Computed values

ωB97X-D3(BJ) predicts that gaseous NClBr⁺ (singlet, cation of: bromochloronitrogen) has an energy of zero-point vibrations of 0.123 eV.